DFT results

crystal; symmetry; experiment; method; formation energy per atom [eV atom⁻¹]
Cs4Pd; P4/mcc; -; r2SCAN+rVV10; 0.1
orthorhombic Zn₃Zr₂TiN₆; Pna2₁; -; r2SCANh; -1.1
tetragonal SmOs₄B₄; P4₂/n; -; DFT (r2SCAN); -0.4
GeRuO4; Cmmm; -; DFT-LDA; -1.6
orthorhombic Mg₂Rh₂B; Immm; -; DFT (r2SCAN); -0.6
LiAgPbSiS4; I-4; -; HSE06+D3; -0.8
tetragonal Ti₄N₄F; I4/mmm; -; DFT (r2SCAN); -2.2
YCuC; P42/mmc; -; MS2; -0.1
hexagonal YMg₃N₃; P6₃/mmc; -; DFT (r2SCAN); -1.2
chalcopyrite BeSnAs₂; -; -; hybrid DFT (HSE06); -0.2
Sc2GeSi; Amm2; -; r2SCAN+rVV10; -0.9
triclinic TlPbLaSi₃O₉; P1̄; -; DFT (r2SCAN); -2.8
IrSiAs3; Pc; -; DFT (r2SCAN); -0.3
tetragonal BaZnGe₃; I4mm; -; DFT (r2SCAN); -0.3
hexagonal Si₂BO₄N; P6₃/m; -; r2SCAN+rVV10; -2.5
Pb4Ti3VO12; I4mm; -; DFT (r2SCAN); -2.4
monoclinic AgSbS₂; C2/c; AgSbS2 (phase not stated): formation enthalpy -103 kJ/mol, or -0.267 eV/atom (298 K, EMF); r2SCAN+rVV10; -0.3
tetragonal AgHg₂AlTe₄; I4̄2m; -; hybrid DFT (HSE06); -0.4
monoclinic Ir₂B; P2₁/m; -; DFT (r2SCAN); -0.2
trigonal Re₄Pt₃; P3̄m1; -; DFT (r2SCAN); 0.0
orthorhombic PtSnS₃; Pnma; -; r2SCAN+rVV10; -0.4
ScSnSe3; R-3; -; r2SCAN+rVV10; -1.1
monoclinic Ga₂AlO₄; C2/m; -; DFT (r2SCAN); -2.4
cubic Ni₃Zn; Pm3̄m; -; DFT (r2SCAN); -0.1